[optB88-vdW+U] CrO₃ (space group Ama2, No. 40), neutral O monovacancy (V_O) (site 3 of 3), 32-site supercell: total magnetization of the cell = 2.001 μB, maximum local spin moment = 1.119 μB